ZnInGaO₄ (indium gallium zinc oxide) (R3m, rhombohedral), Ir_Ga center by DFT-HSE06 => distance from the Ir atom to its nearest neighbour, O (charge 0) 2.01 Å, displacement of the Ir atom from the lattice site (charge 0) 0.07 Å, distance from the Ir atom to its nearest neighbour, O (charge -1) 1.95 Å, displacement of the Ir atom from the lattice site (charge -1) 0.55 Å
amorphous HfO2 with 6.7 OH per nm², reaction O-H* + Hf(OtBu)4 → O-Hf(OtBu)3* + tBuOH (Hf(OtBu)4 = tetrakis(tert-butoxo)hafnium) at a full inhibitor layer of butanethiol (bound by BuSH + OH* → C4H9S* + H2O; 3.3 per nm²), 1.19 nm² cell by r2SCAN+rVV10 (remark: not checked against measurements; a surface atom is drawn up, over an unknown barrier; one patch of a glass that a learned potential made) => reaction energy (from the separated reactants to the adsorbed products) 0.10 eV, reaction energy (from the separated reactants to the separated products) 0.52 eV
*Mo(NH₂)(HF)F₂ → *Mo(NH₂)F₂ + *HF on β-Mo₂N(001) (Mo/N-terminated) by RPBE//rev-vdW-DF2 => activation barrier from the adsorbed reactant 0.06 eV
gas-phase EI fragmentation pathway NI₃ + e⁻ → NI₂ + I⁺ + 2e⁻ by B2GP-PLYP-D3(BJ)//ωB97X-D3(BJ) (remark: not checked against measurements) => thermochemical threshold energy at 0 K 11.34 eV
a-InGaZnO (In:Ga:Zn = 4:2:3), In atom (bonded to 5 O at 2.02 to 2.25 Å), defect-free quenched configuration #3 by HSE06 on r2SCAN geometries (remark: such values missed their lab check, which had only other elements; a learned potential made the glass) => quadrupole coupling C_Q of ¹¹⁵In 220 MHz
W(110) (clean surface), bis(tert-butylimido)bis(dimethylamido)molybdenum adsorbed on a full inhibitor layer of butylphosphonic acid (bound by BuPO3H2 → PC4H10O3* + ½ H2; 5.4 per nm²), lateral cell area 1.48 nm², under 10 Pa of gas by transition-state theory on r2SCAN+rVV10 (remark: not checked against measurements; the reference layer relaxed to a lower form; with estimated vibrations) => log10 of the equilibrium fractional coverage by the intact molecule, ignoring reactions (250 °C) -9.7
gaseous SiF2Br2⁺, doublet, cation of: dibromodifluorosilane by ωB97X-D3(BJ) => Hirshfeld charge on the Si atom 0.60 e, Hirshfeld charge on each F atom -0.11 e, Hirshfeld charge on each Br atom 0.31 e, Hirshfeld spin population on the Si atom 0.01, Hirshfeld spin population on each F atom 0.00, Hirshfeld spin population on each Br atom 0.50
Cs single atom on suspended monolayer h-BN containing a four-atom vacancy cluster (B + 3 nearest neighbours) by RPBE on r2SCAN+rVV10 geometries (remark: not checked against measurements) => barrier to pass through the sheet from where it lands 7.33 eV